{"compound": "MoNiRu intermetallic", "space_group": "P-6m2", "method": "PBEsol", "enthalpy of formation [eV atom⁻¹]": 0.2}
{"compound": "Na3S3SeV", "space_group": "R3m", "method": "vdW-DF3-opt1", "enthalpy of formation [eV atom⁻¹]": -1.0}
{"compound": "ordered Cs0.5Na0.5H", "space_group": "R3m", "method": "r2SCAN", "enthalpy of formation [eV atom⁻¹]": -0.2}
{"compound": "SrLaAg2As2", "space_group": "P-3m1", "method": "HSE06", "remark": "doubtful: it includes the strain energy of another functional's geometry", "enthalpy of formation [eV atom⁻¹]": -0.9}